{"formula": "Mg2IrZn2", "sg": "C2/c", "case": "(001) surface, 13.2 Å film", "xc": "rMS-RPBEl", "work function [eV]": 3.58}
{"formula": "Ga5Al7 intermetallic", "sg": "C2/m", "case": "(100) slab, 13.1-Å-thick slab", "xc": "r²SCAN", "work function [eV]": 4.28}